First-principles data

With r2SCAN+rVV10, we obtain for H2 adsorbed on a full inhibitor layer of octylphosphonic acid (bound by OctPO3H2 → PC8H18O3* + ½ H2; 5.0 per nm²) on TiN (100), bare (1.78 nm² cell) a change in the cell's dipole moment on adsorption (positive if its positive end points outward) of 0.01 e Å, a change in work function on adsorption of -0.01 eV, a zero-point correction to the adsorption energy of 0.14 eV and a harmonic entropy of adsorption (250 °C, 1 bar) of -112 J/(mol K).
With r2SCAN+rVV10, we obtain for H2 adsorbed on amorphous Si3N4 with 4.3 NH2 and 4.3 NH per nm², carrying the product of N-H* + MoCp2H2 → N-MoH2(C5H5)* + CpH (1.16 nm² cell) (remark: includes a rearrangement of the surface; one patch of a glass that a learned potential made; the slab has a lower form) a change in the cell's dipole moment on adsorption (positive if its positive end points outward) of 0.22 e Å, a zero-point correction to the adsorption energy of 0.18 eV and a harmonic entropy of adsorption (250 °C, 1 bar) of -131 J/(mol K).